| compound | symmetry | case | functional | result |
|---|---|---|---|---|
| Ba2Rh4Ge2AsP | Amm2 | - | LDA | density of electronic states g(E) within roughly 0.4 eV on either side of the Fermi level 0.502 states/eV per atom |
| tetragonal CsAcF$_4$ | P4/mmm | +3% [001] uniaxial strain | r2SCAN | volume per atom 21 A^3/atom |